At the DFT (PBEsol) level, SnPO3F (stannous monofluorophosphate) in P1 shows a mass density of 3.57 g/cm³.
At the r2SCAN+rVV10 level, 2M-WS2 in C2/m shows a mass density of 7.49 g/cm³, a decomposition energy ΔE_d (compound minus competing phases) of 176 meV/atom, an E_coh per atom of 5.59 eV per atom and an electronic density of states at the Fermi level N(E_F) of 0.32 per eV per atom. When WS2 (P63/mmc) is measured, the cohesive energy is 5.71 eV per atom (heats of formation). When WS2 (hexagonal, P63/mmc) is measured, the density is 7.5 g/cm³ (298 K).
According to r2SCAN meta-GGA, Tl4Al3Ge3O12Cl in P3 has a mass density of 5.42 g/cm³, a decomposition energy ΔE_d (compound minus competing phases) of 31 meV/atom and an E_coh per atom of 4.92 eV per atom.
At the r2SCAN meta-GGA level, Sc2B3H in R-3m shows a mass density of 3.52 g/cm³, a decomposition energy ΔE_d (compound minus competing phases) of 22 meV/atom, an E_coh per atom of 5.67 eV per atom and an electronic density of states at the Fermi level N(E_F) of 0.26 per eV per atom.
According to r2SCAN+U, NiCoF6 in P-1 has a mass density of 4.25 g/cm³.
At the r2SCAN meta-GGA level, NaZn2ScS4 in P-3m1 shows a mass density of 3.41 g/cm³, a decomposition energy ΔE_d (compound minus competing phases) of 20 meV/atom and an E_coh per atom of 3.96 eV per atom.
At the r2SCAN meta-GGA level, alpha-calcium pentafluoroaluminate shows a mass density of 2.95 g/cm³, a decomposition energy ΔE_d (compound minus competing phases) of 5 meV/atom and an E_coh per atom of 5.46 eV per atom.
According to r2SCAN+rVV10, KIn2PS2 in P-4m2 has a mass density of 3.88 g/cm³ and an E_coh per atom of 3.51 eV per atom.